body-centered cubic Au by r2SCAN → interband ε2 at 0.5 eV 0.00, interband ε2 at 0.75 eV 0.00, interband ε2 at 1 eV 0.00, interband ε2 at 1.25 eV 0.00, interband ε2 at 1.5 eV 0.23, interband ε2 at 2 eV 3.2
MgPdIn4 (space group I4/mcm, No. 140) by r2SCAN → ρ × λ (worst axis) 20.1 ×10⁻¹⁶ Ω m²
Ca2Mn3O8 (space group C2/m) by r2SCAN+U → average net Bader charge per Ca atom 1.62 e, average net Bader charge per Mn atom 2.00 e, average net Bader charge per O atom -1.16 e
Cs4SnO4 (space group P2_1/c, No. 14) by r2SCAN+rVV10 → shear modulus 9.9 GPa, modulus of elasticity in tension 26.7 GPa, Poisson's ratio ν 0.35, mass density 5.23 g/cm^3, bulk modulus −V(∂P/∂V) 27.9 GPa, AU 0.63
SrMgRu2O8 (space group P-3m1, No. 164) by r2SCAN → electron effective mass m* 5.00 mₑ
Ti2Pd3Au (space group P4mm, No. 99) by r2SCAN → real part of the dielectric function at 633 nm 13, Im(ε) at 633 nm 21
Rb3Dy2TmO6 (space group C2/m, No. 12) by r2SCAN → average net Bader charge per Rb atom 0.81 e, average net Bader charge per Dy atom 2.12 e, average net Bader charge per Tm atom 2.14 e, average net Bader charge per O atom -1.47 e
ScPSe3 (space group R-3, No. 148) by r2SCAN+rVV10 → unscreened plasma energy of the conduction electrons 2.05 eV, minimum principal-axis bare plasma energy ħω_p,min 0.70 eV, lowest plasmon excitation energy 1.64 eV, transparency window width above the plasmon energy 0.00 eV, percentage of solar radiation absorbed by an opaque slab 67 %, T_lum (film thickness 10 nm) 76 %